ordered W2Al0.75Ga0.25 (Immm) by r2SCAN meta-GGA => maximum phonon frequency at Γ (simulation cell) 350.6 cm-1, E_mix (ref. W2Al and W2Ga, both I4/mmm) 0.061 meV atom⁻¹